DFT results

Y8Si3Te3S (space group R-3m) by r2SCAN+rVV10 -> mean Bader basin volume (Y) 19.2 Å³, mean Bader basin volume (Si) 36.1 Å³, mean Bader basin volume (Te) 41.1 Å³, mean Bader basin volume (S) 29.7 Å³
Co7 Nb2 (space group Fmmm, No. 69) by r2SCAN -> mean Bader basin volume (Nb) 13.3 Å³, mean Bader basin volume (Co) 11.9 Å³
C5H11NO2 (space group P21/c) by r2SCAN+rVV10 -> mean Bader basin volume (C) 7.6 Å³, mean Bader basin volume (H) 6.0 Å³, mean Bader basin volume (O) 15.0 Å³, mean Bader basin volume (N) 17.2 Å³
L12 HfAl3 (space group Pm-3m, No. 221) by r2SCAN -> mean Bader basin volume (Hf) 17.1 Å³, mean Bader basin volume (Al) 16.6 Å³